Computed values

* In<sub>2</sub>ScNaCl<sub>6</sub> (R3): r2SCAN meta-GGA lattice constant a 7.336 Å, lattice constant c 17.63 Å
* Mo<sub>2</sub>Ta<sub>2</sub>SSe<sub>6</sub>I (Cm), distant dopant pair: r2SCAN+D3(BJ) lattice constant a 11.73 Å, lattice constant b 6.774 Å, lattice constant c 14.40 Å, shortest distance between the two I atoms 6.794 Å
* PdPt<sub>14</sub>Ru (P4/mmm): r2SCAN meta-GGA lattice constant a 5.546 Å, lattice constant c 7.875 Å
* GaZnMg<sub>6</sub> (Amm2), indium at the gallium position (In<sub>Ga</sub>), 1-in-8 replacement: r2SCAN meta-GGA lattice constant a 4.900 Å, lattice constant b 6.329 Å, lattice constant c 10.47 Å, mean distance from the doped site to its 12 nearest neighbours 3.114 Å, change in volume per atom 0.656 %
* MnCd<sub>4</sub>S<sub>5</sub> (I-4), selenium at the sulfur position (Se<sub>S</sub>) (next to 3 Cd and 1 Mn), 1-in-15 replacement: r2SCAN meta-GGA lattice constant a 9.224 Å, lattice constant c 5.838 Å, mean distance from the doped site to its 4 nearest neighbours 2.612 Å, change in volume per atom 0.916 %
* AlNiLa (P2<sub>1</sub>/c), silicon at the aluminum position (Si<sub>Al</sub>), 1-in-8 replacement: r2SCAN meta-GGA lattice constant a 5.985 Å, lattice constant b 6.429 Å, lattice constant c 8.016 Å, mean distance from the doped site to its 3 nearest neighbours 2.292 Å, change in volume per atom -0.898 %
* TlSe-type GaInTe<sub>2</sub>, calcium at the indium position (Ca<sub>In</sub>), 1-in-8 replacement: r2SCAN meta-GGA lattice constant a 8.485 Å, lattice constant c 6.785 Å, mean distance from the doped site to its 10 nearest neighbours 3.535 Å, change in volume per atom -1.394 %
* MnZnSiO<sub>5</sub> (P-1), iron at the manganese position (Fe<sub>Mn</sub>) (site 1 of 2), 1-in-4 replacement: r2SCAN meta-GGA (remark: not the ground state) lattice constant a 5.144 Å, lattice constant b 5.327 Å, lattice constant c 6.918 Å, mean distance from the doped site to its 6 nearest neighbours 1.916 Å, change in volume per atom 0.481 %
* TiZr<sub>2</sub>CN<sub>2</sub> (P3m1): r2SCAN meta-GGA lattice constant a 3.207 Å, lattice constant c 7.782 Å
* Ca4RhAg3 (R-3m): r2SCAN meta-GGA lattice constant a 5.113 Å, lattice constant c 24.97 Å, density 5.172 g/cm³, mean distance to the nearest neighbour 3.031 Å, shortest distance between two atoms 2.972 Å
* ReTe<sub>2</sub>, slab model of the (001) surface, with a thickness of about 13 Å: DFT (PBEsol) lattice constant a 6.462 Å, lattice constant b 6.462 Å, mean distance to the nearest neighbour 2.622 Å, height between the outermost atoms 11.24 Å
* Hf<sub>2</sub>CN (Pmm2), oxygen at the nitrogen position (O<sub>N</sub>) (site 3 of 4), 1-in-8 replacement: r2SCAN meta-GGA lattice constant a 4.573 Å, lattice constant b 4.575 Å, lattice constant c 9.153 Å, mean distance from the doped site to its 6 nearest neighbours 2.364 Å, change in volume per atom 0.086 %
* Cu<sub>2</sub>Au<sub>4</sub>Ni (I4/mmm), cadmium at the gold position (Cd<sub>Au</sub>), doped with 25% cadmium: r2SCAN meta-GGA lattice constant a 5.841 Å, lattice constant c 6.587 Å, mean distance from the doped site to its 10 nearest neighbours 2.760 Å, change in volume per atom 1.718 %
* GaSc<sub>4</sub>N<sub>3</sub> (P6<sub>3</sub>/mmc), tungsten at the scandium position (W<sub>Sc</sub>) (3-fold site), doped with 12.5% tungsten: r2SCAN meta-GGA lattice constant a 3.163 Å, lattice constant c 24.18 Å, mean distance from the doped site to its 3 nearest neighbours 2.167 Å, change in volume per atom -3.240 %
* MoNa<sub>2</sub>F<sub>6</sub> (P-31m): r2SCAN meta-GGA lattice constant a 5.423 Å, lattice constant c 4.683 Å, density 3.563 g/cm³, mean distance to the nearest neighbour 2.036 Å, mean distance from F to its nearest neighbour 1.971 Å
* GaNbO4 (Pnc2): HSE06 hybrid DFT lattice constant a 4.911 Å, lattice constant b 4.644 Å, lattice constant c 5.579 Å, density 5.915 g/cm³, mean distance to the nearest neighbour 1.907 Å, shortest distance between two atoms 1.870 Å
* YRh4Si2 (P42/mnm), Al substituting for Si, 1 in 8: r2SCAN meta-GGA lattice constant a 7.598 Å, lattice constant c 3.751 Å, mean distance from the doped site to its 6 nearest neighbours 2.484 Å, change in volume per atom 0.594 %
* GaPt<sub>2</sub>Ti<sub>2</sub>Sb (I-42d): r2SCAN meta-GGA lattice constant a 6.087 Å, lattice constant c 12.15 Å
* Ga<sub>4</sub>PAs<sub>2</sub>Sb (Amm2), selenium at the phosphorus position (Se<sub>P</sub>), 1-in-4 replacement: r2SCAN meta-GGA lattice constant a 4.085 Å, lattice constant b 8.160 Å, lattice constant c 11.55 Å, mean distance from the doped site to its 4 nearest neighbours 2.610 Å, change in volume per atom 2.062 %
* Mn4CrSe8 (R-3m), Cd substituting for Mn (site 1 of 2), 1 in 8: r2SCAN meta-GGA lattice constant a 7.378 Å, lattice constant c 18.15 Å, mean distance from the doped site to its 6 nearest neighbours 2.722 Å, change in volume per atom 2.182 %
* AlZn<sub>2</sub>Au<sub>4</sub>Mg (R-3m), germanium at the aluminum position (Ge<sub>Al</sub>), 1-in-4 replacement: r2SCAN meta-GGA lattice constant a 4.520 Å, lattice constant c 22.13 Å, mean distance from the doped site to its 8 nearest neighbours 2.819 Å, change in volume per atom 1.050 %
* SrCa3Cu4 (P3m1): r2SCAN meta-GGA lattice constant a 4.188 Å, lattice constant c 14.53 Å, density 3.477 g/cm³, mean distance to the nearest neighbour 2.743 Å, shortest distance between two atoms 2.418 Å
* Ge (P4<sub>3</sub>2<sub>1</sub>2), substitutional manganese impurity (Mn<sub>Ge</sub>) (site 1 of 2), 1-in-48 replacement: r2SCAN meta-GGA lattice constant a 5.958 Å, lattice constant c 7.102 Å, mean distance from the doped site to its 4 nearest neighbours 2.517 Å, change in volume per atom 0.124 %
* La3Co2Sn7 (P2/m): r2SCAN meta-GGA lattice constant a 4.605 Å, lattice constant b 4.633 Å, lattice constant c 14.05 Å
* IrCa<sub>4</sub>O<sub>6</sub> (R-3c), indium at the iridium position (In<sub>Ir</sub>), 1-in-4 replacement: r2SCAN meta-GGA lattice constant a 9.406 Å, lattice constant c 11.17 Å, mean distance from the doped site to its 6 nearest neighbours 2.162 Å, change in volume per atom 2.136 %
* Ga<sub>7</sub>As<sub>6</sub>Sb (Imm2): r2SCAN meta-GGA lattice constant a 4.059 Å, lattice constant b 28.39 Å, lattice constant c 5.725 Å
* Cd<sub>2</sub>SSe (I2<sub>1</sub>2<sub>1</sub>2<sub>1</sub>), bismuth at the sulfur position (Bi<sub>S</sub>) (site 1 of 2), 1-in-8 replacement: r2SCAN meta-GGA lattice constant a 6.020 Å, lattice constant b 5.989 Å, lattice constant c 24.59 Å, mean distance from the doped site to its 4 nearest neighbours 2.825 Å, change in volume per atom 2.438 %
* GaFeMn<sub>2</sub>C (P2/m), germanium at the carbon position (Ge<sub>C</sub>), 1-in-6 replacement: r2SCAN meta-GGA lattice constant a 3.865 Å, lattice constant b 4.000 Å, lattice constant c 4.017 Å, mean distance from the doped site to its 6 nearest neighbours 2.450 Å, change in volume per atom 3.195 %
* AlGa<sub>3</sub>SiO<sub>8</sub> (Cm), phosphorus at the oxygen position (P<sub>O</sub>) (site 6 of 8), 1-in-16 replacement: HSE06 hybrid DFT lattice constant a 12.45 Å, lattice constant b 3.101 Å, lattice constant c 9.512 Å, mean distance from the doped site to its 4 nearest neighbours 2.477 Å, change in volume per atom 11.01 %
* ZnNi<sub>4</sub>Sc (F-43m): r2SCAN meta-GGA lattice constant a 6.686 Å
* BaMgZn2Ga2 (P-3m1): r2SCAN meta-GGA lattice constant a 4.399 Å, lattice constant c 7.910 Å
* WYC<sub>2</sub> (Pnma), sulfur at the carbon position (S<sub>C</sub>) (next to 2 W), 1-in-16 replacement: r2SCAN meta-GGA lattice constant a 5.789 Å, lattice constant b 3.383 Å, lattice constant c 10.89 Å, mean distance from the doped site to its 2 nearest neighbours 2.405 Å, change in volume per atom 2.361 %